Calculated properties

With harmonic transition-state theory on rev-vdW-DF2, we obtain for the elementary step MoO₂Cl₂* + Al* → MoO₂Cl* + AlCl* on Mo(321) (remark: this method missed its lab check on barriers; the barrier may be too low, as DFT didn't follow the whole path) a log10 of the forward rate constant in s⁻¹ (200 °C, per site at unit coverages) of 6.6, a log10 of the forward rate constant in s⁻¹ (300 °C, per site at unit coverages) of 7.8, a log10 of the forward rate constant in s⁻¹ (400 °C, per site at unit coverages) of 8.6 and a log10 of the backward rate constant in s⁻¹ (300 °C, per site at unit coverages) of 5.7.
With r2SCAN+rVV10//rev-vdW-DF2, we obtain for NH₃* + O* → NH₂* + OH* on Ru(0001) (11.8 O/nm² precoverage) (simulation cell of 1.02 nm² in the surface plane) (remark: the same calculation in rev-vdW-DF2 missed its lab check on clean surfaces' barriers) an activation barrier from the separately adsorbed reactants of 1.85 eV, a reverse activation barrier from the separately adsorbed products of 0.92 eV and an energy of the transition state less that on the clean surface, both relative to the gas of 1.33 eV.
Calculations on the gas-phase reaction Ru(Me-amd)2(CO)2 → Ru(Me-amd)(CO)2 + Me-amd (Me-amd: N,N'-dimethylacetamidinato) with a collision-limit estimate on CCSD(T)//PBE0-D3(BJ) (remark: not checked against measurements; the program warned about an electronic state) yield a log10 of an upper bound on the high-pressure rate constant in s⁻¹ (200 °C) of -15.4, a log10 of an upper bound on the high-pressure rate constant in s⁻¹ (300 °C) of -8.9 and a log10 of an upper bound on the high-pressure rate constant in s⁻¹ (400 °C) of -4.3.
Calculations on Rh_Zr in monoclinic zirconia in No. 14 (charge-state-specific ground-state geometry) with r2SCAN (remark: the supercell may bias an open shell's anisotropy; not checked against measurements) yield a lowest principal value of the elastic dipole (positive if it expands the crystal) (charge 0) of -11.0 eV, a middle principal value of the elastic dipole (positive if it expands the crystal) (charge 0) of -1.3 eV and a highest principal value of the elastic dipole (positive if it expands the crystal) (charge 0) of 3.6 eV.
With transition-state theory on optB88-vdW//r2SCAN+rVV10 (no better than guessing on published processes), we obtain for the initial uptake of tricarbonyl(trimethylenemethane)ruthenium after the inhibitor butanal (100 Pa; a full layer wherever it stays) on bare ruthenium (0001) substrate compared with AlN(0001) whose uppermost Al sites are 75% NH₂-capped and 25% NH₃-capped (precursor supplied at 10 Pa) (remark: r2SCAN+rVV10 missed its lab check on sticking probabilities; first steps on ideal surfaces, not a film's selectivity; this approach missed its lab check on selectivity; uptake on AlN is rough; uptake on Ru(0001) may be too high) a log10 of the uptake rate on Ru(0001) over that on AlN (150 °C) of 7.5, a log10 of the uptake rate on Ru(0001) over that on AlN (250 °C) of 5.8 and a log10 of the uptake rate on Ru(0001) over that on AlN (350 °C) of 4.6.
Calculations on Tiᵢ in beta-silicon nitride (charge +1, spin 3/2, about S6 symmetry, nucleus: Si with 4 N at 1.73 to 1.74 Å, 4.53 Å from the atom with the most spin, mean of 6 alike) with r2SCAN on HSE06 geometries (remark: the isotropic part lacks core polarization) yield an isotropic ²⁹Si hyperfine coupling a of -0.78 MHz and an axial ²⁹Si hyperfine coupling b (A∥ = a + 2b) of 0.14 MHz.
With r2SCAN + dilute-defect thermodynamics, we obtain for ZrAl in No. 63 (0.2 atomic percent excess zirconium) (remark: this method missed its lab check on diffusion in compounds) an effective activation energy at 300 °C of diffusion by the Zr vacancy, formation plus migration (along b) of 5.98 eV, an effective activation energy at 300 °C of diffusion by the Al interstitial, formation plus migration (along b) of 5.06 eV and an effective activation energy at 300 °C of diffusion by the Zr interstitial, formation plus migration (along b) of 4.23 eV.
With r2SCAN+rVV10, we obtain for polar orthorhombic (Pca21) HfO2 with Y on 6.25% of the cation sites and Nb on 6.25% of the cation sites ((001) film at 0% biaxial strain, one quasi-random Hf28Y2Nb2O64 cell, single domain, axis 1 the long one and 3 along the polarization as counted from fluorite) (remark: not checked against measurements) an elastic constant C11 of 391 GPa, an elastic constant C22 of 406 GPa, an elastic constant C33 of 394 GPa, an elastic constant C23 of 132 GPa, an elastic constant C13 of 115 GPa and an elastic constant C12 of 151 GPa.
Calculations on the gas-phase dissociative electron attachment e⁻ + Si(NH2)(NMe2)3 → Si(NMe2)3 + NH2⁻ with ωB97M-V//ωB97X-D3(BJ) (remark: not checked against measurements) yield a thermochemical threshold energy at 0 K of 4.16 eV.
Calculations on O vacancy in the vicinity of the a-Al₂O₃/a-HfO₂ interface (a-HfO₂ side, 5.2 Å from interface 2, site with 4 Hf nearest neighbors) with r2SCAN (remark: one site in one model; a lower structure may be missing; the same calculation in HSE06 missed its lab check) yield a transition level above valence band of amorphous HfO2 (+2/0) of 3.05 eV.
With r2SCAN+rVV10 on rescaled rev-vdW-DF2 geometries, we obtain for the Si-terminated IrSi(011) slab with Cu substituted at one Si site 1.5 Å below the surface (shortest axis b, longest axis c) (remark: the same calculation in rev-vdW-DF2 missed its lab check on pure metals) a substitution energy (Cu taken from solid Cu, Si returned to solid Si) of 2.63 eV and a segregation energy (from the like site 4.5 Å deep, negative if this site is favored) of -0.09 eV.
With HSE06 on r2SCAN geometries, we obtain for an In atom (bonded to 5 O; 3.75 Å from the defect) at an O vacancy holding one H (charge +1; as H on metal; the missing O was bonded to 4 Zn; nearest metals Zn at 2.1 Å, Zn at 2.3 Å, Zn at 2.4 Å, Zn at 2.6 Å and Zn at 3.3 Å) in amorphous InGaZnO_x (In/Ga/Zn molar ratio 1/1/4) (remark: such values missed their lab check, which had only other elements; a learned potential made the glass; includes a lasting rearrangement of the glass) a quadrupole coupling C_Q of ¹¹⁵In of -225 MHz.
With r2SCAN+rVV10, we obtain for the reaction Si-H* + AlMe2(OiPr) → Si-Me* + AlHMe(OiPr) (ligand's swap with surface hydrogen) on Si(100)-(2×1):H (one H per dimer atom) (periodic cell with a 1.18 nm² cross section) a Si-C distance at the transition state (a bond that the reaction forms) of 2.30 Å, a Al-H distance at the transition state (a bond that the reaction forms) of 1.70 Å, a Si-H distance at the transition state (a bond that the reaction breaks) of 1.68 Å and a Al-C distance at the transition state (a bond that the reaction breaks) of 2.08 Å.
Calculations on the electron-induced dipolar dissociation of gaseous LaCl₃(NH₃) into Cl⁻ and LaCl₂(NH₃)⁺ with CCSD(T)//ωB97X-D3(BJ) (remark: not checked against measurements) yield a thermochemical threshold energy at 0 K of 7.21 eV.
With DD-r2SCAN, we obtain for Hᵢ–Vac_Ge in argutite (germanium dioxide) (charge-state-specific ground-state geometry) (remark: the supercell may bias an open shell's anisotropy; not checked against measurements) a slope of the formation energy with tensile biaxial strain in the (001) plane (charge -2, Fermi level at the valence band top) of -218 meV/%, a slope of the formation energy with tensile strain under uniaxial stress along [100] (charge -2, Fermi level at the valence band top, minimum over orientations) of -65 meV/% and a slope of the formation energy with tensile strain under uniaxial stress along [100] (charge -2, Fermi level at the valence band top, maximum over orientations) of -49 meV/%.
Calculations on Hᵢ–Y_Hf in hafnon (hafnium silicate) (charge 0, C1 symmetry, atom: the defect's H, with 1 O and 1 Y as neighbours) with r2SCAN yield a single-atom (Einstein) wavenumber (stiffest axis, with all other atoms held) of 3175 cm-1, a single-atom (Einstein) wavenumber (middle axis, with all other atoms held) of 1143 cm-1 and a single-atom (Einstein) wavenumber (softest axis, with all other atoms held) of 782 cm-1.
Calculations on the reaction [C4H4S]* + Mo(CO)6 → [C4H4S]Mo(CO)5* + CO at a full inhibitor layer of thiophene (bound by thiophene → C4H4S*; 2.7 per nm²) on bare W(110) (1.48 nm² cell, gas at 10 Pa) with transition-state theory on r2SCAN+rVV10 (remark: not checked against measurements; other bonds change too; with estimated vibrations) yield a Arrhenius activation energy of desorption of the gaseous product (250 °C) of 2.82 eV, a log10 of the prefactor of desorption of the gaseous product in s⁻¹ (250 °C) of 18.0 and a log10 of the rate constant of desorption of the gaseous product in s⁻¹ (250 °C) of -9.2.
Calculations on the reaction MoOCl3* + H2 → MoHCl3(OH)* on amorphous SiO₂ with an OH density of 4.1 per nm², holding the product of O-H* + MoOCl₄ → O-MoOCl₃* + HCl (A = 1.45 nm², P = 10 Pa) with transition-state theory on ωB97M-V//r2SCAN+rVV10 (remark: not checked against measurements; one patch of a glass that a learned potential made; the product can fall back, so it assumes a further step that takes 1 s; the slab has a lower form; with estimated vibrations) yield a log10 of the net rate per site in s⁻¹, ignoring competing reactions (150 °C) of -25.2, a log10 of the net rate per site in s⁻¹, ignoring competing reactions (250 °C) of -21.1, a log10 of the net rate per site in s⁻¹, ignoring competing reactions (350 °C) of -19.5 and a log10 of the net rate per site in s⁻¹, ignoring competing reactions (450 °C) of -18.4.
Calculations on the (311) twin boundary in C11b WSi2 with r2SCAN yield a radius of the largest interstitial hole, to the nearest nucleus of 2.20 Å.
With scalar-relativistic r2SCAN, we obtain for a neutral Sc atom interacting with a neutral Fe atom in vacuum (lowest electronic state found, interaction energy divided by the bare nuclear Coulomb repulsion) (remark: not checked against measurements) a screening function (1.1 Å apart) of 0.00401, a screening function (1.2 Å apart) of 0.00226, a screening function (1.3 Å apart) of 0.00109, a screening function (1.4 Å apart) of 0.000372, a screening function (1.5 Å apart) of -2.39e-05 and a screening function (1.6 Å apart) of -0.000268.
With transition-state theory on optB88-vdW//r2SCAN+rVV10, we obtain for the reaction O-H* + HfCp2Cl2 → O-Hf(C5H5)2Cl* + HCl (HfCp2Cl2 = dichlorobis(cyclopentadienyl)hafnium) at a full inhibitor layer of (dimethylamino)trimethylsilane (bound by SiMe3(NMe2) + H* → SiC3H9* + C2H7N; 2.5 per nm²), less one molecule per cell, on amorphous HfO₂ with 6.7 OH/nm² (A = 1.19 nm², P = 10 Pa) (remark: not checked against measurements; from a constrained structure, not a true saddle; one patch of a glass that a learned potential made; with estimated vibrations) a log10 of the net rate per site in s⁻¹, ignoring competing reactions (150 °C) of -4.6, a log10 of the net rate per site in s⁻¹, ignoring competing reactions (250 °C) of -3.2 and a log10 of the net rate per site in s⁻¹, ignoring competing reactions (350 °C) of -2.7.
With r2SCAN+rVV10, we obtain for the reaction Si3H8(g) → SiH(SiH3)2* + H* (dissociative adsorption) at neighbouring atoms of two dimers in one row (bare Ge and bare Ge) on clean Si(001) 2×1 (2.36 nm² slab cell) (remark: a state with two lone dangling bonds may have a lower, spin-polarized form) a zero-point correction to the reaction energy (from the separated reactants to the product) of 0.01 eV.
Calculations on an extra Mo atom in amorphous Si2N2O (charge +3, mean over cells' lowest sites) with r2SCAN (remark: this method missed its lab check; a learned potential made the glass; the guest binds to a flaw of the glass in some cells) yield a distance from Mo to its nearest atom of 2.01 Å.
Calculations on decomposition of adsorbed CH₃CC to adsorbed CH₃C and adsorbed atomic carbon on the Ir(111) surface with optB88-vdW//rev-vdW-DF2 (remark: the same calculation in rev-vdW-DF2 missed its lab check; the saddle has no imaginary mode on a rigid slab; the barrier may be too low, as DFT didn't follow the whole path) yield an activation barrier from the adsorbed reactant of 0.77 eV.